Calculated properties

CuAgZnSiS4 (I-4) by DFT (r2SCAN) → formation energy -0.6 eV per atom
GeHf2S4Se2 (Cm), uniaxial strain ∥ [010]: -1% by DFT (LDA) → mean atomic volume 22 Å³/atom
FeOPdTe (P4/nmm), uniaxial strain ∥ [110]: -0.5% by DFT-PBEsol (remark: without LO-TO splitting) → highest phonon wavenumber at q = 0 (without LO–TO splitting) 569 cm⁻¹
CuHfTi (I4mm), uniaxial strain ∥ [100]: +1.5% by PET-OMat-S (machine-learned potential) → mean atomic volume 17 Å³/atom